{"formula": "KLaSiS4", "sg": "P21", "xc": "hybrid DFT (HSE06)", "theoretical band gap [eV]": 3.75}
{"formula": "RaLa2U2O10", "sg": "R-3m", "xc": "DFT (r2SCAN)", "cell volume per atom [Å^3/atom]": 14.9}
{"formula": "Cs2Na2ZrTe4", "sg": "C222", "xc": "r2SCAN+rVV10", "density ρ [g/cm³]": 3.95, "E_compound − E_competing phases [meV/atom]": 32, "E_coh per atom [eV per atom]": 3.39}
{"formula": "FeVF6", "sg": "R-3", "xc": "hybrid DFT (HSE06)", "Heyd–Scuseria–Ernzerhof (HSE06) energy gap Eg [eV]": 2.30}
{"formula": "MnHg", "sg": "P4/mmm", "measured": "MnHg (Pm-3m): formation enthalpy = -1 kcal/mol", "xc": "DFT (r2SCAN)", "heat of formation [eV per atom]": 0.04}
{"formula": "CdBr2 (cadmium bromide)", "sg": "P-3m1", "xc": "an optimally tuned hybrid (PBE-based)", "short-range HFX fraction αSR (tuned) [%]": 40.0, "WF spread Ω for the orbital used to tune the hybrid [Å²]": 2.11}
{"formula": "LaRh4B4", "sg": "P42/n", "xc": "DFT (r2SCAN)", "theoretical band gap [eV]": 0.00}
{"formula": "Li3BO3 (lithium orthoborate)", "sg": "R3m", "xc": "PBE0", "net spin moment [μB/atom]": 0.00}
{"formula": "Fe10Co2P5", "sg": "C2/m", "xc": "DFT (r2SCAN)", "net spin moment [μB/atom]": 0.00}
{"formula": "Fe2NiB", "sg": "Pnma", "xc": "DFT (r2SCAN)", "largest atomic magnetic moment [μ_B]": 2.51, "μ0M [T]": 1.55, "magnitude of the spin polarisation P at the Fermi energy [%]": 36, "energy advantage of parallel spin alignment over the best alternative arrangement [meV per magnetic atom]": 110}
{"formula": "CsTa(PO4)2", "sg": "R-3", "xc": "DFT (r2SCAN)", "cell volume per atom [Å^3/atom]": 16.6}
{"formula": "K3Cu8S6", "sg": "C2/m", "xc": "DFT (r2SCAN)", "heat of formation [eV per atom]": -0.61}
{"formula": "GeH3AsO6", "sg": "P1", "xc": "r2SCAN+rVV10", "density ρ [g/cm³]": 4.25, "E_compound − E_competing phases [meV/atom]": 26, "E_coh per atom [eV per atom]": 4.18}
{"formula": "Nb2O2F3", "sg": "C2/c", "xc": "DFT-PBE", "density ρ [g/cm³]": 4.91, "E_compound − E_competing phases [meV/atom]": 5, "E_coh per atom [eV per atom]": 6.14, "electronic DOS g(EF) [per eV per atom]": 0.09}
{"formula": "MnO (manganese(II) oxide)", "sg": "P42/mnm", "xc": "DFT (r2SCAN)", "maximum spin polarization of the current over all directions [%]": 0.0, "max. AM spin splitting [eV]": 0.00, "average AM spin splitting [eV]": 0.000, "energy of the lowest non-altermagnetic order relative to the lowest altermagnetic order [meV per magnetic atom]": -35.1}
{"formula": "KNb3O8 (potassium triniobate)", "sg": "Pmmn", "xc": "r2SCAN+rVV10", "net spin moment [μB/atom]": 0.00}